First-principles data

- In2Al4P3As3 in P3m1: N12 heat of formation -0.3 eV per atom